Computed values

When the recoil ejection of Cl from the surface of Cl-modified a-HfO2 (O → 2 Cl, 0.8 per nm²), initially bare (Cl atom 0.44 Å below the topmost atom, with 2 Cl-Hf bonds to the surface, 7.342 eV recoil along the outward surface normal, 1.19 nm² cell, 0 K, single trajectory) is calculated with r2SCAN molecular dynamics (remark: the fragment may still share charge with the slab where its flight was stopped; a learned potential made the glass), the peak retarding force on the recoiling chlorine atom is 2.19 eV/Å, the displacement of Cl along the outward surface normal at the maximum restoring force is 0.89 Å, the zenith angle of the direction of travel as the ejected Cl clears the surface is 20 deg, the lateral kinetic energy of the Cl atom as it clears the surface is 0.25 eV, the total kinetic energy of the slab atoms at the moment the Cl comes clear is 0.19 eV and the largest slab-atom displacement at the moment the ejected Cl comes clear is 0.36 Å. We ran DFT (r2SCAN) on a Zn atom (bonded to 3 O; to 4 O without the defect; 1.60 Å from the defect) at an O vacancy with one H 3.4 Å away (charge -1; as H on metal; the missing O was bonded to 3 In and 1 Zn; the metals nearest to the vacant site are Zn at 1.6 Å, In at 1.9 Å, In at 1.9 Å, In at 2.8 Å and In at 3.4 Å) in amorphous oxide of In and Zn in the atomic ratio 1:1 (remark: such values missed their lab check; a learned potential made the glass; it may ionize in a larger cell; metals trap two of the electrons, and in HSE06 such forms are almost never as stable as charge +1) and found that its nuclear quadrupole coupling constant C_Q of ⁶⁷Zn is 17.5 MHz and its EFG tensor asymmetry is 0.89. We ran r2SCAN+rVV10 on single Re atom on freestanding 1H-MoTe2 monolayer with an Te divacancy formed by removing the top and bottom Te atoms of one column (relaxed adsorption geometry) (remark: this method missed its lab check) and found that its atom-to-midplane distance of the sheet is 1.25 Å. We ran harmonic transition-state theory on optB88-vdW//rev-vdW-DF2 on the elementary step Cu(hfac)(cod)* → Cu(cyclo[CCH2CH2CHCHCH2CH2CH])(hfac)* + H* on θ-CuAl2(001) (Al termination) precovered with 3.8 CH3/nm² (1.83 nm² cell, cod: 1,5-cyclooctadiene, hfac: hexafluoroacetylacetonate) (remark: the same calculation in rev-vdW-DF2 missed its lab check on clean surfaces' barriers; the surface itself rearranges; the search may have missed a lower arrangement of the layer; the barrier may be too low, as DFT didn't follow the whole path; may be too fast, as any rise to the separated fragments isn't counted) and found that its common logarithm of the reaction probability per surface collision from the gas phase at 300 °C, layer blocking not included is 0.0. We ran r2SCAN+rVV10 on silicon-doped wurtzite ZnO (4.17% of the cation sites) with 4.17% compensating cation vacancies (zero stress, one Zn44Si2O48 SQS supercell, best unconstrained minimum-energy path found for switching 48 f.u.) (remark: not checked against measurements) and found that its transition-state energy for polarization switching, relative to the initial polar state is 41.1 meV per formula unit. We ran HSE06 on r2SCAN geometries on a Zn atom (bonded to 3 O at 1.86 to 1.93 Å) in amorphous oxide of Ga and Zn in the atomic ratio 1:1 (pristine, quenched model 5) (remark: such values missed their lab check; a learned potential made the glass) and found that its nuclear quadrupole coupling constant C_Q of ⁶⁷Zn is 53.1 MHz. When the reaction La-O + H2 → La-H + H-O of one molecule with one La-O bond in glassy La2Si2O7 (one typical site: 2.43 Å bond, attacked La with 8 O neighbors, leaving O with 1 Si and 2 La neighbors, angles to the bond 108° and 157°) is calculated with transition-state theory on r2SCAN+rVV10 (remark: not checked against measurements; a learned potential made the glass; other bonds change too; includes the molecule's move from another atom, where it may react more easily; rough, as the saddle's unstable mode wasn't resolved; the attacked bond doesn't fully break; no tunnelling or back reaction), the pre-exponential factor including the ZPE term at 25 °C (log10 of the value in s⁻¹) is 12.3, the pre-exponential factor including the ZPE term at 400 °C (log10 of the value in s⁻¹) is 12.1 and the pre-exponential factor including the ZPE term at 900 °C (log10 of the value in s⁻¹) is 11.9. When the gas-phase ligand exchange Ru(acac)2(CO)2 + SiH(CH3)3 → RuH(acac)(CO)2 + Si(CH3)3(OC(CH3)(CHC(CH3)(O))) (acac: acetylacetonate) is calculated with ωB97X-D3(BJ), the newly formed Ru–H bond distance in product 1 is 1.54 Å, the MBO(Ru–H) for the new bond in the first product is 0.95, the Hirshfeld charge of Ru in the first product is 0.36 e, the length of the newly formed Si–O bond in the second product is 1.68 Å, the second-product Mayer bond order for the newly created Si–O bond is 1.01 and the Si Hirshfeld charge (product 2) is 0.45 e.